Calculated properties

r2SCAN run on YAuSi (space group P63mc), Zr substituting for Y, 1 in 8 (remark: doubtful) finished: energy of substitution = 1.1 eV
r2SCAN run on GaLa₄Zn₃ (space group R3̄m) finished: atomic volume = 27 Å^3/atom
PBEsol+D3(BJ) run on ordered ZnSiP₀.₅Sb₀.₅As (space group C2) finished: atomic volume = 22 Å^3/atom
LDA run on BrF₂HgRb (space group P2₁/m), (110) surface, film 15.6 angstroms in thickness finished: computed minimum vertical band gap = 2.525 eV
r2SCAN run on Ba₃Nb₄O₁₂ (space group Im3̄m), Ca dopant on a Ba site, on 1 of 6 sublattice sites finished: length of lattice vector a = 8.075 Å, mean dopant-site bond length (CN = 12) = 2.790 Å, relative change in volume per atom = -1.050 %
LDA+U run on Bi₂PdSn₃Sr₃, (101̄0)-oriented slab, roughly 14 angstroms thick, using the ordered phase's crystallographic axes finished: computed band-gap energy = 0.0 eV
r2SCAN+D3(BJ) run on SiSSe (space group C2/m), B substituting for Si, 1 in 12 finished: length of lattice vector a = 11.37 Å, unit-cell edge length b = 5.639 Å, c = 5.544 Å, mean dopant-site bond length (CN = 4) = 2.003 Å, relative change in volume per atom = -1.708 %
r2SCAN run on Fe₄MoTa (space group F4̄3m), Mn dopant on a Mo site, on 1 of 4 sublattice sites finished: energy of substitution = -0.7 eV